vdW-DF2 run on AsH3 over Mo(110) half covered by a (2×1) O adlayer in threefold hollows, molecular adsorbate, areal density 0.89 nm⁻² (remark: at best metastable, as a reacted form is lower in r2SCAN+rVV10) finished: shortest bond from adsorbate As to surface Mo = 2.83 Å
HSE06 on r2SCAN geometries run on a-InGaZnO4 at a low density of 5.24 g/cm³, O atom (bonded to 3 In and 1 Ga; 3.42 Å from the defect) at an O vacancy holding one H (charge -1; as H on metal; the missing O was bonded to 2 Ga and 1 Zn; nearest metals Zn at 1.5 Å, Ga at 1.7 Å, Ga at 2.1 Å, In at 3.3 Å and In at 3.8 Å) (remark: such values missed their lab check; a learned potential made the glass; metals trap two of the electrons, and in HSE06 such forms are almost never as stable as charge +1) finished: quadrupole coupling C_Q of ¹⁷O = 1.93 MHz
RPBE run on Al self-diffusion along the coincidence interface of Al(111) with N-terminated TiN(111), commensurate 13:12 interface supercell, rotated 16.1°, TiN strained -1.7%/-1.7% (remark: the same calculation in r2SCAN missed its lab check; an idealized interface; may depend on the cell's width; the interface's composition is only metastable; the clean interface may be only metastable) finished: formation energy of the Al vacancy = -0.47 eV
transition-state theory on HSE06-D3(BJ)//r2SCAN+rVV10 run on amorphous SiO2 with a methylated surface, used as a model of SiOCH, having 2.8 Si-CH3 and 1.4 OH per square nanometer, reaction [C4H10O3P]* + Ru(tmm)(CO)3 → [C4H10O3P]Ru(tmm)(CO)2* + CO (Ru(tmm)(CO)3 = tricarbonyl(trimethylenemethane)ruthenium) at a full inhibitor layer of butylphosphonic acid (bound by BuPO3H2 + OH* → PC4H10O3* + H2O; 0.7 per nm²), lateral cell area 1.45 nm², under 10 Pa of gas (remark: not checked against measurements; an unconfirmed saddle; one patch of a glass that a learned potential made; the slab may have a lower form; with estimated vibrations) finished: log10 of the rate constant of the reaction from the adsorbed state in s⁻¹ (250 °C) = -5.6
r2SCAN-D4//ωB97X-D3(BJ) run on gaseous Al(CF3)Cl2, name: dichloro(trifluoromethyl)aluminium finished: adiabatic ionization energy = 10.24 eV
r2SCAN with HSE06 band edges run on cubic AsGa, Cu interstitial, μi = μi(pure element) for every species (remark: a lower state may be missing; not checked against measurements) finished: formation energy with Fermi level in mid gap = 1.68 eV, most stable charge with Fermi level in mid gap = 1 e
r²SCAN run on B substituting for Si at the coincidence interface of Si-terminated NiSi2(111) with Ti-terminated TiN(111), solute coverage 1 atom per 0.88 nm², 7:12 coincidence cell, 10.9° rotation, TiN strained -2.8% and -2.8% (remark: this method missed its lab check; an idealized interface, with no sites tried inside the TiN; the conductor would break within itself first) finished: Rice-Wang change in the work of separation per solute atom (negative if embrittling) (solute on the TiN fracture surface) = 0.85 eV, change in the work of separation per area (solute on the TiN fracture surface) = 0.15 J/m²
rev-vdW-DF2 run on RhF6 + AlCl2 → RhF5 + AlCl2F reaction with all species adsorbed on Al/Rh-terminated RhAl(110) (remark: this method missed its lab check; only an estimate, as no saddle converged; the top lies below the separated reactants or products) finished: activation barrier from the separately adsorbed reactants = -1.29 eV
CCSD(T)//ωB97X-D3(BJ) run on gas-phase dissociative ionization e⁻ + InMe(NEtMe) → In(NEtMe)⁺ + CH3 + 2 e⁻ (remark: not checked against measurements) finished: thermochemical threshold energy at 0 K = 7.66 eV
r2SCAN-D4/SMD//B3LYP-D4 run on aqueous hydrolysis of the silicon model compound Si(OH)3-SiH3 at the Si-Si bond, 6 additional explicit water molecules, pure water, associative mechanism (remark: this method missed its lab check; in ωB97M-V/SMD it lies below a neighboring minimum, so is no barrier from that side) finished: Gibbs energy of the first transition state relative to the separated reactants (Si-O forms and H transfer, 25 °C) = 60.9 kJ/mol
ωB97M-V//ωB97X-D3(BJ) run on gas-phase dissociation SiH(NEt2)2⁺ → SiH(NEt2)⁺ + NEt2 (remark: not checked against measurements) finished: dissociation energy at 0 K = 4.80 eV
RPBE on r2SCAN geometries run on Os (P63/mmc, No. 194), slip by 1/3[-12-10] on (10-10), in-plane biaxial strain of −2% (negative = compressive) (remark: not checked against measurements) finished: unstable stacking fault energy (also relaxed sideways) = 1234 mJ/m²
PBEsol ΔSCF on r2SCAN+rVV10 geometries run on clean TiN(100) slab, surface N atom (bonded to 5 Ti, and to Al of the adsorbate; 0.1 Å above the adsorbate-free surface's top heavy atom) beside intact adsorbed AlEt3, surface coverage 0.86 nm⁻² (remark: its lab check passed, but had no case like this) finished: core-level N 1s binding energy (from the Fermi level, calibrated to one measured line) = 397.35 eV, core-level N 1s binding-energy shift (relative to the substrate's own line) = -0.08 eV
transition-state theory on rev-vdW-DF2//r2SCAN+rVV10 run on amorphous HfO2 surface bearing 6.7 OH groups per nm², reaction O-[C6H11]* + HfCp(NMe2)3 → O-Hf(C5H5)(NMe2)2* + [C6H11]NMe2 (HfCp(NMe2)3 = (cyclopentadienyl)tris(dimethylamido)hafnium) at a full inhibitor layer of 3-hexyne (bound by hexyne + H* → C6H11*; 2.5 per nm²), lateral cell area 1.19 nm², under 10 Pa of gas (remark: not checked against measurements; a higher saddle may lie on the way; an unconfirmed saddle; one patch of a glass that a learned potential made; the separated products may be too high; with estimated vibrations) finished: log10 of the net rate per site in s⁻¹, ignoring competing reactions (150 °C) = -29.5, log10 of the net rate per site in s⁻¹, ignoring competing reactions (250 °C) = -25.2, log10 of the net rate per site in s⁻¹, ignoring competing reactions (350 °C) = -22.3
ωB97X-D3(BJ) run on gaseous CdI⁺, singlet, cation of: cadmium monoiodide finished: Cd-I distance = 2.527 Å
scalar-relativistic PBE0 run on single gas-phase pair of neutral Ti and Mo atoms, lowest electronic state obtained, classical binary collision, repulsive part of the potential only, energy in the centre-of-mass frame (remark: not checked against measurements) finished: momentum-transfer cross section (at 100 eV) = 3.62 Å², momentum-transfer cross section (at 300 eV) = 2.36 Å², momentum-transfer cross section (at 1000 eV) = 1.32 Å², momentum-transfer cross section (at 3000 eV) = 0.666 Å²
transition-state theory on r2SCAN+rVV10 run on single Cu adatom on Pd(1 ML, pseudomorphic)/Ru(0001) (remark: not checked against measurements; the added element's arrangement is assumed; only a scale, as the barrier is under 3 kT) finished: rate per path of hopping in the easiest direction (250 °C) = 2.2e+11 s⁻¹, rate per path of hopping in the easiest direction (400 °C) = 3.6e+11 s⁻¹
BEEF-vdW on rev-vdW-DF2 geometries run on H-capped Si(111) (every first-layer Si bearing a single H), ordered monolayer of the alkene C6H12 (Si-H* + R-CH=CH2 → Si-CH2CH2R*, R = butyl), 3.91 × 10¹⁴ molecules/cm², 2 per cell (remark: not checked against measurements) finished: reaction energy per molecule (from the uncoated surface and the gas, negative if favourable) = -1.39 eV
ωB97X-D3(BJ) run on transition state of the gas-phase ligand exchange Pt(CH3)2(cod) + BH3 → PtH(CH3)(cod) + BH2CH3, singlet path; cod: 1,5-cyclooctadiene finished: Pt-C distance (breaking bond) = 2.13 Å, Pt-C Mayer bond order (breaking bond) = 0.77, B-H distance (breaking bond) = 1.22 Å, B-H Mayer bond order (breaking bond) = 0.90, Pt-H distance (forming bond) = 2.31 Å, Pt-H Mayer bond order (forming bond) = 0.03
rev-vdW-DF2 on r2SCAN+rVV10 geometries run on single Zn adatom on a free-standing h-BN monolayer containing a single B vacancy (remark: not checked against measurements; leaving the opening costs more) finished: barrier to pass through the sheet from where it lands = 0.73 eV
ωB97M-V/SMD//B3LYP-D4 run on intermediate in the aqueous cleavage of the Si-O bond of Si(OH)F2-OSiH3 (a cluster model of SiO2) by OH⁻ with N(CH3)4⁺, 3 further explicit waters, etchant at 1 mol/L, its parts already together, associative path; at this point: adduct finished: Si-O Wiberg bond order (bond to the leaving group) = 0.67, intrinsic atomic orbital charge on the central Si = 1.94 e, intrinsic atomic orbital charge on the leaving O = -1.02 e
RPBE on r2SCAN+rVV10 geometries run on short-circuited Ru/wz-Al0.67Sc0.33N/Ru heterostructure with all layers (0001)-oriented, 6-cation-layer film, minority cations ordered in zigzag chains, hcp-Ru electrodes strained to the film lattice, monodomain model with sharp interfaces (remark: the same calculation in r2SCAN+rVV10 missed its lab check; the film is so thin that its interfaces distort its middle; includes any change in the interface's bonding) finished: change in the electron barrier on polarization switching (pointing away from the electrode minus toward it) = -0.48 eV
transition-state theory on ωB97M-V//PBE0-D3(BJ) run on the gas-phase reaction WO2HI → WO2 + HI (remark: not checked against measurements; the saddle lies below the separated products; spin-contaminated) finished: log10 of the high-pressure rate constant in s⁻¹ (200 °C) = -22.8, log10 of the high-pressure rate constant in s⁻¹ (300 °C) = -16.0, log10 of the high-pressure rate constant in s⁻¹ (400 °C) = -11.1
RPBE//rev-vdW-DF2 run on SiH2Cl2* on Cu(111) (remark: the same calculation in rev-vdW-DF2 missed its lab check) finished: adsorption energy (negative if bound) = 0.46 eV, formation energy (against HCl(g), SiH4(g) and H2(g)) = -0.97 eV